Computed values

Formula & Space group & Case & Theory & Remark & Formation enthalpy [eV] & measured \\
\hline
Nb2GaC MAX phase & P63/mmc & neutral Ga vacancy, 32-atom cell, from the pure elements & PBE & - & 2.62 & - \\
Ti2AgIn & P4mm & neutral indium antisite on the titanium site (In_Ti) (next to 2 Ag, 4 In and 8 Ti), 32-atom supercell, referenced to the pure elements & LDA & - & 0.11 & - \\
Si & - & neutral single vacancy (V_Si), 32-atom supercell, referenced to the pure elements & spline MEAM (force field) & - & 3.09 & Si (Fd-3m): vacancy formation energy = 3.6 eV (error 0.2 eV) \\
NbWMoSi6 & Fmm2 & neutral Si vacancy (next to 1 Mo, 3 Nb, 5 Si and 1 W), 27-atom cell, from the pure elements & rSCAN & doubtful: it includes the strain energy of another functional's geometry & 2.82 & - \\
Ti2VCN2 & P3m1 & neutral titanium-site vacancy (v_Ti) (next to 6 N), 24-atom supercell, referenced to the pure elements & r2SCAN & - & 3.61 & - \\
ScGaAl2O6 & R3 & neutral gallium antisite on the scandium site (Ga_Sc), 40-atom supercell, referenced to the pure elements & PBEsol & - & 3.97 & - \\
GeBi2Te4 & - & neutral bismuth antisite on the tellurium site (Bi_Te) (next to 3 Ge) in a sheet, +1% equibiaxial in-plane strain on a 28-atom cell, with the pure elements as reservoirs & r2SCAN & doubtful: it includes the strain energy of another functional's geometry & 1.01 & - \\
Ti4C3N & R-3m & neutral nitrogen antisite on the carbon site (N_C) (site 2 of 2), 32-atom supercell, referenced to the pure elements & r2SCAN & doubtful: it includes the strain energy of another functional's geometry & -2.04 & - \\
ZrTiSi4 & F222 & neutral Zr vacancy, 36-atom cell, from the pure elements & PBE & - & 3.85 & - \\
WSeTe & Cm & neutral copper interstitial defect (Cu_i), 24-atom supercell, referenced to the pure elements & rev-vdW-DF2 & doubtful: it includes the strain energy of another functional's geometry & 1.78 & - \\
ordered Sc0.8Al0.2N & C2/m & neutral scandium-site vacancy (V_Sc) (site 1 of 2), 30-atom supercell, referenced to the pure elements & PBE & - & 8.80 & - \\
Be2GeSiAs4 & I-4 & neutral Si vacancy, 40-atom cell, from the pure elements & SCAN & doubtful: it includes the strain energy of another functional's geometry & 4.06 & - \\
matlockite (PbFCl) & P4/nmm & neutral lead-site vacancy (V_Pb), 24-atom supercell, referenced to the pure elements & PBEsol & - & 5.77 & - \\
Ir2PtPdSi4 & Pm & neutral platinum-site vacancy (V_Pt), 32-atom supercell, referenced to the pure elements & MS2 & doubtful: it includes the strain energy of another functional's geometry & 2.60 & - \\
ordered Hf0.5Zr0.5C & P4/mmm & neutral zirconium antisite on the hafnium site (Zr_Hf), 32-atom supercell, referenced to the pure elements & PBE & - & 0.17 & - \\
LiNiP2O7 & C2 & neutral lithium antisite on the phosphorus site (Li_P), 33-atom supercell, referenced to the pure elements & PBEsol & - & 7.58 & - \\
ordered In0.5Ga0.5P0.5Sb0.5 & R3m & neutral hydrogen interstitial defect (H_i), 28-atom supercell, referenced to the pure elements & r2SCAN+SOC & doubtful: it includes the strain energy of another functional's geometry & 0.57 & - \\
Cd3SeTe2 & I-4m2 & neutral cadmium-site vacancy (V_Cd) (next to 4 Te), 30-atom supercell, referenced to the pure elements & MACE-MPA-0 (machine-learned potential) & - & 1.30 & - \\
MgZn5O6 & P3m1 & neutral oxygen-site vacancy (V_O) (site 1 of 6), 36-atom supercell, referenced to the pure elements & MACE-MPA-0+D3(BJ) (machine-learned potential) & - & 4.32 & - \\
WMo3Se8 & Pmm2 & neutral Se vacancy (site 3 of 4), 24-atom cell, from the pure elements & LDA & doubtful: it includes the strain energy of another functional's geometry & 3.23 & - \\
Ba2CuO2Te & P4/mmm & neutral barium-site vacancy (V_Ba), 24-atom supercell, referenced to the pure elements & MACE-MPA-0 (machine-learned potential) & - & 5.13 & - \\
TiRuO4 & P-421m & neutral oxygen-site vacancy (V_O) (next to 1 Ru and 2 Ti), 24-atom supercell, referenced to the pure elements & r2SCAN & - & 3.16 & - \\
ordered Cd0.5Hg0.5S0.5Se0.5 & Pmm2 & neutral sulfur antisite on the mercury site (S_Hg), 32-atom supercell, referenced to the pure elements & PBEsol & - & 2.01 & - \\
TaTiCN & P4/mmm & neutral Ti vacancy, 32-atom cell, from the pure elements & PBEsol & doubtful: it includes the strain energy of another functional's geometry & 4.81 & - \\